formula, symmetry, case, theory, result
monoclinic Hf3PTe3, "P21/m, #11", "(010) face, 9.6 Å film", r²SCAN, electronic density of states near the Fermi level (within about 0.2 eV) 0.409 states/eV per atom
Ti4Ru5Sn, P4/mmm, "(110) surface, 6.5 Å film", GGA-PBEsol, electronic density of states near the Fermi level (within about 0.2 eV) 0.782 states/eV per atom
monoclinic AuAsTe4, "C2/m, #12", "(010) face, 8.4 Å film", GGA-PBEsol, electronic density of states near the Fermi level (within about 0.2 eV) 0.571 states/eV per atom
tetragonal LaUAs2 (lanthanum uranium arsenide), "P4/mmm, #123", -, GGA-PBEsol, electronic density of states near the Fermi level (within about 0.2 eV) 1.938 states/eV per atom; Fermi velocity averaged over the Fermi surface 1.113 10⁵ m/s; spin polarization near E_F 83.66 %; shear modulus (VRH average) 43.10 GPa; VRH-averaged elastic modulus E 110.3 GPa; elastic stiffness constant C11 133.8 GPa